rev-vdW-DF2//r2SCAN+rVV10 run on clean W(110), reaction HfI4 → HfI3* + I* at a full inhibitor layer of bis(dimethylamino)dimethylsilane (bound by SiMe2(NMe2)2 → SiC4H12N* + C2H6N*; 1.3 per nm²), less one molecule per cell,, 1.48 nm² supercell (remark: not checked against measurements) finished: transition-state energy relative to the separated reactants = -4.12 eV, shift of the transition-state energy by the inhibitor, inhibited less uninhibited surface, each at its best site = 0.59 eV, ΔEr for forming the adsorbed products from the non-interacting reactants = -4.31 eV
rev-vdW-DF2//r2SCAN+rVV10 run on amorphous SiO2 film surface with an areal OH density of 4.1/nm², reaction O-H* + HfCl4 → O-HfCl3* + HCl at a full inhibitor layer of butanoic acid (bound by nPrCOOH + OH* → C4H7O2* + H2O; 3.4 per nm²), less one molecule per cell,, 1.45 nm² supercell (remark: not checked against measurements; an unconfirmed saddle; one patch of a glass that a learned potential made; the slab has a lower form) finished: transition-state energy relative to the separated reactants = -0.94 eV, activation energy from the adsorbed state = 0.59 eV, shift of the transition-state energy by the inhibitor, inhibited less uninhibited surface, each at its best site = -0.47 eV
r2SCAN+rVV10 run on clean Ru(0001), reaction [C5H7O2]* + Ru(C6H6)(chd) → [C5H7O2]Ru(C6H6)* + chd (Ru(C6H6)(chd) = (benzene)(1,3-cyclohexadiene)ruthenium) at a full inhibitor layer of acetylacetone (enol) (bound by Hacac → C5H7O2* + ½ H2; 2.5 per nm²), 1.57 nm² supercell (remark: not checked against measurements; from a constrained structure, not a true saddle) finished: transition-state energy relative to the separated reactants = 2.24 eV, activation energy from the adsorbed state = 3.12 eV
optB88-vdW//r2SCAN+rVV10 run on clean Cu(111), reaction Hf(OiPr)4 → C12H27HfO4* + H* (by C-H scission; Hf(OiPr)4 = tetraisopropoxohafnium) at a full inhibitor layer of aniline (bound by aniline → C6H6N* + ½ H2; 5.4 per nm²), 1.48 nm² supercell (remark: not checked against measurements; a higher saddle may lie on the way; a surface atom is drawn up, over an unknown barrier; an unconfirmed saddle; the inhibitors move aside, over an unknown barrier) finished: transition-state energy relative to the separated reactants = 1.33 eV, activation energy from the adsorbed state = 2.44 eV, shift of the transition-state energy by the inhibitor, inhibited less uninhibited surface, each at its best site = 2.03 eV
rev-vdW-DF2//r2SCAN+rVV10 run on amorphous Al2O3 film surface with an areal OH density of 7.2/nm², reaction O-[C3H9Si]* + Mo(NtBu)2(NMe2)2 → O-Mo(NtBu)2(NMe2)* + [C3H9Si]NMe2 (Mo(NtBu)2(NMe2)2 = bis(tert-butylimido)bis(dimethylamido)molybdenum) at a full inhibitor layer of (dimethylamino)trimethylsilane (bound by SiMe3(NMe2) + H* → SiC3H9* + C2H7N; 2.7 per nm²), 1.11 nm² supercell (remark: not checked against measurements; one patch of a glass that a learned potential made; the slab has a lower form) finished: transition-state energy relative to the separated reactants = 1.54 eV, ΔEr for forming the adsorbed products from the non-interacting reactants = 0.73 eV, overall reaction energy, separated reactants to separated products = 0.86 eV
ωB97M-V//r2SCAN+rVV10 run on amorphous HfO2 film surface with an areal OH density of 6.7/nm², reaction [C6H5N]H* + Ru(EtCp)2 → [C6H5N]Ru(EtCp)* + EtCpH (Ru(EtCp)2 = bis(ethylcyclopentadienyl)ruthenium) at a full inhibitor layer of aniline (bound by aniline + OH* → C6H6N* + H2O; 4.2 per nm²), less one molecule per cell,, 1.19 nm² supercell (remark: not checked against measurements; one patch of a glass that a learned potential made) finished: transition-state energy relative to the separated reactants = 2.29 eV, activation energy from the adsorbed state = 3.22 eV, ΔEr for forming the adsorbed products from the non-interacting reactants = 1.69 eV, overall reaction energy, separated reactants to separated products = 1.99 eV
HSE06-D3(BJ)//r2SCAN+rVV10 run on amorphous TiO2 film surface with an areal OH density of 4.1/nm², reaction [C4H11O3P]* + Ru(tmm)(CO)3 → [C4H11O3P]Ru(tmm)(CO)2* + CO (Ru(tmm)(CO)3 = tricarbonyl(trimethylenemethane)ruthenium) at a full inhibitor layer of butylphosphonic acid (bound by BuPO3H2 + OH* → PC4H10O3* + H2O; 3.4 per nm²), 1.46 nm² supercell (remark: not checked against measurements; an unconfirmed saddle; one patch of a glass that a learned potential made) finished: transition-state energy relative to the separated reactants = 1.05 eV, activation energy from the adsorbed state = 1.81 eV
r2SCAN+rVV10 run on Co native oxide surface model: wurtzite CoO(0001), 5.7 OH/nm², all bridging, reaction [C2H3O2]* + MoCl5 → Cl* + [C2H3O2]MoCl4* at a full inhibitor layer of acetic acid (bound by AcOH + OH* → C2H3O2* + H2O; 5.7 per nm²), 1.40 nm² supercell (remark: not checked against measurements; from a constrained structure, not a true saddle; its electronic state is in doubt) finished: transition-state energy relative to the separated reactants = -0.64 eV
HSE06-D3(BJ)//r2SCAN+rVV10 run on amorphous InGaZnO4 film surface with an areal OH density of 6.9/nm², reaction Ru(tmm)(CO)3 → Ru(tmm)(CO)2* + CO (Ru(tmm)(CO)3 = tricarbonyl(trimethylenemethane)ruthenium) at a full inhibitor layer of (dimethylamino)trimethylsilane (bound by SiMe3(NMe2) + H* → SiC3H9* + C2H7N; 3.4 per nm²), less one molecule per cell,, 1.16 nm² supercell (remark: not checked against measurements; from a constrained structure, not a true saddle; one patch of a glass that a learned potential made; the slab has a lower form) finished: transition-state energy relative to the separated reactants = 1.88 eV, activation energy from the adsorbed state = 2.49 eV, shift of the transition-state energy by the inhibitor, inhibited less uninhibited surface, each at its best site = 1.16 eV
rev-vdW-DF2//r2SCAN+rVV10 run on bare Mo(110), reaction MoCl5 → MoCl4* + Cl* at a full inhibitor layer of methanethiol (bound by MeSH → CH3S* + ½ H2; 7.8 per nm²), less one molecule per cell,, 1.54 nm² cell (remark: not checked against measurements; from a constrained structure, not a true saddle; the inhibitors move aside, over an unknown barrier) finished: transition-state energy relative to the separated reactants = -1.11 eV
r2SCAN on r2SCAN+rVV10 geometries run on phosphorus-doped oxide (PSG) with 1 P per 8 Si (Si32P4O74 cell), reaction P-O + H2O → P-OH + H-O of one molecule with one P-O bond, lowest value found among bonds of this type (remark: barely checked against measurements; the glass is a bond-switching model; probably about 0.2 eV too low, to judge by coupled cluster on molecules; a higher saddle may lie on the way; the H passes by way of another atom) finished: energy of the activated complex relative to the free gas and the bare glass = 0.90 eV
HSE06-D3(BJ)//r2SCAN+rVV10 run on NH2/NH-terminated amorphous Si3N4 (4.3 NH2/nm², 4.3 NH/nm²), reaction N-H* + MoO2Cl2 → N-MoO2Cl* + HCl at a full inhibitor layer of CF3COOH (bound by CF3COOH + NH2* → C2O2F3* + NH3; 3.4 per nm²), 1.16 nm² supercell (remark: not checked against measurements; its edge-sharing tetrahedra may be unusually reactive; one patch of a glass that a learned potential made; the slab has a lower form) finished: transition-state energy relative to the separated reactants = 0.59 eV, activation energy from the adsorbed state = 1.42 eV, ΔEr for forming the adsorbed products from the non-interacting reactants = 0.27 eV, overall reaction energy, separated reactants to separated products = 0.02 eV